First-principles data

crystal; symmetry; case; method; remark; result
PtIrTe6; R-3; -; DFT-PBEsol; -; incompressibility 83 GPa
UNiSn; F-43m; Zn substituting for Ni, 1 in 8; DFT-PBEsol; -; "a-axis length 6.327 angstrom; ⟨d_NN⟩ (dopant site, 8-fold coordination) 2.803 angstrom; relative change in volume per atom 1.498 %"
Al3Ba2; P-1; -; r2SCAN+SOC; -; density of states within about 0.4 eV of the Fermi energy 0.553 states/eV per atom
InZnZr4(0 1 0) slab; C2/m; 7.8-Å-thick slab; vdW-DF-C09; -; vacuum work function 3.03 eV
Zn2AuMg3(1 1 0) slab; P4/mmm; 4.7-Å-thick slab; WC; doubtful: it includes the strain energy of another functional's geometry; specific surface energy 1.01 J m⁻²
K3B6O10Cl; R3m; neutral B vacancy (4-fold site), 60-atom cell; DD-RSH-CAM; -; "theoretical highest occupied to lowest unoccupied eigenvalue gap 4.906 eV; total spin magnetic moment of the cell 3 Bohr magnetons; maximum site-projected spin moment 0.650 Bohr magnetons"
ordered Sn0.25Ge0.75O2; C2/m; Fe substituting for Ge (site 2 of 2), 1 of 9 replaced; PBE0-1/3; doubtful: the run may have ended in a false, metastable or unconverged electronic or spin state; "theoretical largest gap near E_F 3.338 eV; theoretical highest occupied to lowest unoccupied eigenvalue gap 3.338 eV; total spin magnetic moment of the cell 2 Bohr magnetons; maximum site-projected spin moment 1.968 Bohr magnetons"
La2YIn3Te6; C2/m; neutral Te interstitial, 36-atom cell; DFT-PBEsol; -; "theoretical highest occupied to lowest unoccupied eigenvalue gap 0.155 eV; theoretical largest gap near E_F 0.325 eV"
AgAuMg2(1 1 0) slab; Fm-3m; 4.6-Å-thick slab; r2SCAN+SOC; -; theoretical bandgap energy 0.00 eV
Zr6SiGe5; C2; -; mBEEF; doubtful: it includes the strain energy of another functional's geometry; mixing energy relative to ZrSi and ZrGe in the Cmcm structure 4.014 meV/atom
ordered Cu4Si0.5Ge0.5; P4/m; -; DFT-HSE06; -; "density of states within about 0.4 eV of the Fermi energy 0.195 states/eV per atom; frequency of the highest optical mode at Γ in the computed cell 271.2 cm⁻¹"
Co4CaAs2(0 0 1) slab; P42/mnm; 9.0-Å-thick slab; DFT-r2SCAN; -; "mean nearest-neighbour distance 2.446 angstrom; slab thickness d between the centres of the outermost atoms 7.914 angstrom; minimum nearest-neighbour distance 2.337 angstrom"